First-principles data

[r2SCAN] Si_Hf in a stack of (010)-oriented m-HfO2 between (001)-oriented TiN electrodes, 3.1 Å from the electrode's outer plane at interface 1, in the monoclinic HfO2, at a site bonded to 7 O, 9.4×10¹³ per cm² (remark: one site in one model; includes another atom's leaving its site): defect-to-electrode electron transfer (Bader charge analysis) = 0.06, shortest bond length of the Si atom, to O = 1.61 Å, net atomic charge of Si from Bader analysis = 3.32 e